[rev-vdW-DF2] Al3B5P8 (Pmm2, orthorhombic): density ρ = 2.152 g/cm³, average nearest-neighbour interatomic distance = 1.944 Å, a-axis lattice constant = 6.895 Å, b-axis length = 6.975 Å, unit-cell parameter c = 6.141 Å, first-shell ⟨d⟩ at the P site = 1.917 Å